crystal & system & functional & remark & quadrupole coupling C_Q of ¹⁷O [MHz] \\
\hline
amorphous InGaZnO4 of low density (4.75 g/cm³) & O atom (bonded to 2 Ga and 1 Zn; 2.97 Å from the defect) at interstitial H (charge -1; as a hydroxyl; nearest metals Ga at 2.4 Å, Zn at 2.6 Å, In at 2.6 Å, Ga at 3.0 Å and Ga at 3.1 Å) & HSE06 on r2SCAN geometries & such values missed their lab check; a learned potential made the glass; metals trap two of the electrons, and in HSE06 such forms are almost never as stable as charge +1; includes a lasting rearrangement of the glass & 5.01 \\